Simulation summary

When the etch step (*Si)2SiF2 + HCl(g) → (*Si)SiClF2 + *SiH (HCl breaking the Si-Si back bond; once the site has reacted with 1 F2) on Si(111), with one F on each top Si atom (1.15 nm² cell) is calculated with HSE06-D3(BJ)//r²SCAN+rVV10 (remark: not checked against measurements; an adsorbed atom starts beneath the surface), the initial-state adsorption energy E_ad (negative for binding) is -0.16 eV.